Computed values

According to r²SCAN, In5Bi2Te (space group No. 42) has a density of states within about 0.4 eV of the Fermi energy of 0.420 states/eV per atom.
At the r²SCAN+SOC level, YbPdTl (space group No. 157) shows a density of states within about 0.4 eV of the Fermi energy of 3.323 states/eV per atom.
At the HSE06 level, the neutral Ga vacancy (next to 4 N) in Ga3Al3N4As2 (space group No. 156) (36-atom cell) shows a density of states within about 0.4 eV of the Fermi energy of 0.077 states/eV per atom.
At the HSE06 level, Sc4ZrNi2Bi (space group Fmmm) shows a density of states within about 0.4 eV of the Fermi energy of 0.616 states/eV per atom.
At the r²SCAN level, the neutral Rh self-interstitial in La2Rh4InSn3 (space group No. 115) (30-atom cell) shows a density of states within about 0.4 eV of the Fermi energy of 0.550 states/eV per atom.
According to r²SCAN-L, Ta incorporated on the W sublattice (site 1 of 2) in W3O8 (space group No. 13) (1 in 12) has a density of states within about 0.4 eV of the Fermi energy of 0.386 states/eV per atom.
According to r²SCAN, Zn incorporated on the Mo sublattice in A15 trimolybdenum silicide (space group No. 223) (1 in 24) has a density of states within about 0.4 eV of the Fermi energy of 0.476 states/eV per atom.
According to HSE06, C incorporated on the B sublattice in Ba2Pd6BAs (space group No. 166) (1 in 4) has a density of states within about 0.4 eV of the Fermi energy of 0.392 states/eV per atom.
According to PBEsol, MoFePt14 (space group P4/mmm) has a density of states within about 0.4 eV of the Fermi energy of 1.073 states/eV per atom, a spin polarization near the Fermi level of -2.64 % and a maximum site-projected spin moment of 3.286 Bohr magnetons.
At the MVS level, Cl incorporated on the Se sublattice (next to 4 Cr) in MgCr5Se8 (space group No. 119) (1 in 16) shows a density of states within about 0.4 eV of the Fermi energy of 0.271 states/eV per atom, a spin polarization near the Fermi level of 99.99 %, a total spin moment m_s of the cell of 33 Bohr magnetons and a maximum site-projected spin moment of 3.918 Bohr magnetons.
According to HSE06, Ti incorporated on the Nb sublattice in ZrNbRuC (space group No. 187) (1 in 8) has a density of states within about 0.4 eV of the Fermi energy of 0.474 states/eV per atom.
According to HSE06, BaYMn4P4 (space group P4/mmm) has a density of states within about 0.4 eV of the Fermi energy of 0.375 states/eV per atom, a spin polarization near the Fermi level of -19.37 % and a maximum site-projected spin moment of 3.542 Bohr magnetons.
At the PBEsol level, the neutral Mo vacancy (next to 1 Co, 10 Mo and 3 Ti) in TiMo6Co (space group No. 12) (24-atom cell) shows a density of states within about 0.4 eV of the Fermi energy of 1.016 states/eV per atom, a spin polarization near the Fermi level of -0.59 %, a total spin moment m_s of the cell of 3.94 Bohr magnetons and a maximum site-projected spin moment of 1.230 Bohr magnetons.
According to N12, a neutral Hf-on-Ta antisite in HfTaS2Te2 (space group P3m1) (24-atom cell) has a density of states within about 0.4 eV of the Fermi energy of 0.429 states/eV per atom.
At the rVV10 level, the neutral Pt vacancy in ZrPtSe2Te2 (space group No. 164) (24-atom cell) shows a density of states within about 0.4 eV of the Fermi energy of 0.461 states/eV per atom.
According to v2-sregTM, PuSi2 (space group P6/mmm) (remark: not the ground state) has a density of states within about 0.4 eV of the Fermi energy of 1.527 states/eV per atom, a spin polarization near the Fermi level of 60.03 % and a maximum site-projected spin moment of 5.006 Bohr magnetons.
At the PBEsol level, K substituting for Ba in Ba2SrMgO (space group P4/mmm) (1 in 12) shows a density of states within about 0.4 eV of the Fermi energy of 0.764 states/eV per atom.
At the HSE06 level, W incorporated on the Ta sublattice in Ta4CuGa (space group No. 124) (1 in 16) shows a density of states within about 0.4 eV of the Fermi energy of 0.564 states/eV per atom.
According to PBEsol, a neutral Sn vacancy (site 2 of 6) in Sn3Ge2 (space group Cm) (30-atom cell) has a density of states within about 0.4 eV of the Fermi energy of 0.303 states/eV per atom.
At the HISS level, a neutral Ti vacancy in TiNb2Ga4 (space group I4/mmm) (28-atom cell) shows a density of states within about 0.4 eV of the Fermi energy of 0.321 states/eV per atom.
At the r²SCAN level, Sb incorporated on the Nb sublattice (site 1 of 3) in Ta5Nb3C2N2 (space group No. 156) (1 in 12) shows a density of states within about 0.4 eV of the Fermi energy of 0.380 states/eV per atom.
At the PBEsol level, a neutral Sb vacancy (site 1 of 2) in Sn4Sb3Te (space group Cmmm) (32-atom cell) shows a density of states within about 0.4 eV of the Fermi energy of 0.484 states/eV per atom.
At the r²SCAN+D3(BJ) level, Ti2TaMoS8 (space group No. 44) shows a density of states within about 0.4 eV of the Fermi energy of 0.365 states/eV per atom.
According to PBEsol+SOC, ScZrGa4 (space group No. 44) has a density of states within about 0.4 eV of the Fermi energy of 0.416 states/eV per atom.
According to r²SCAN+rVV10, Mo2VSe6 (space group No. 8) has a density of states within about 0.4 eV of the Fermi energy of 0.242 states/eV per atom, a spin polarization near the Fermi level of -23.53 % and a maximum site-projected spin moment of 0.817 Bohr magnetons.
According to r²SCAN+rVV10, HfPdNiAl (space group P-6m2) has a density of states within about 0.4 eV of the Fermi energy of 0.511 states/eV per atom.
According to HSE12s, Ta incorporated on the Ti sublattice in Ti2SiAs3 (space group No. 115) (1 in 8) has a density of states within about 0.4 eV of the Fermi energy of 0.268 states/eV per atom.
At the r²SCAN level, a neutral Al antisite on the Ti site in SrTiPt2Al (space group No. 119) (25-atom cell) shows a density of states within about 0.4 eV of the Fermi energy of 0.725 states/eV per atom.
At the HSE06 level, Pt incorporated on the Ru sublattice in L12 NbRu3 (space group No. 221) (1 in 24) shows a density of states within about 0.4 eV of the Fermi energy of 0.802 states/eV per atom.
According to r²SCAN, a neutral Fe antisite on the Mn site (next to 4 Fe and 8 Mn) in CrMn5Fe2 (space group No. 139) (32-atom cell) (remark: doubtful: the cell may not be fully relaxed) has a density of states within about 0.4 eV of the Fermi energy of 0.949 states/eV per atom.
At the LDA level, Pb substituting for Al (3-fold site) in NiAl3 (space group Pnma) (1 in 24) shows a density of states within about 0.4 eV of the Fermi energy of 0.292 states/eV per atom.
At the PBEsol level, the neutral Sc vacancy (site 1 of 4) in Sc9HfAl2 (space group No. 123) (24-atom cell) shows a density of states within about 0.4 eV of the Fermi energy of 1.324 states/eV per atom.